Computed values

Q: What does DFT-HSE06 give for Ti2As3S (space group P4mm)?
A: The calculated VBM–CBM gap is 0.00 eV.

Task: estimate the DFT-PBEsol result for VWGe2Si2 (space group C2/m) (on the lattice of TaWGe2Si2).
Answer: electron-phonon coupling strength λ 0.224 and average distance an electron travels between collisions at room temperature 8.926 nm

Task: estimate the DFT-PBEsol result for Ag3Sr2 (space group Immm).
Answer: min. optical phonon freq. at Γ (imag. as negative) 51.82 cm^-1, electron-phonon coupling strength λ 0.249 and average distance an electron travels between collisions at room temperature 11.89 nm

Task: estimate the DFT-PBEsol result for Ga2SrYZn2 (space group P-3m1).
Answer: volume 21.7 Å3/atom

Q: What does SCAN give for AuBiSr (space group P63/mmc)?
A: The formation energy is -0.93 eV per atom.

Task: estimate the r²SCAN+D3(BJ)+SOC result for Cd2SSe3Zn2 (space group R3m).
Answer: formation energy -0.77 eV per atom

Q: What does PET-OMat-S (machine-learned potential) give for BaIn2 (space group P6/mmm)?
A: The elastic tensor component C44 is 16.41 GPa, the Hill-averaged Poisson ratio is 0.292, the polycrystalline longitudinal sound velocity is 2.816 km s⁻¹, the transverse elastic wave velocity in the polycrystal is 1.527 km s⁻¹ and the Debye temperature derived from elastic moduli is 152.6 K.

Q: What does DFT-r2SCAN give for SScTi (space group P4/nmm)?
A: The net magnetization is 0.24 μB per atom.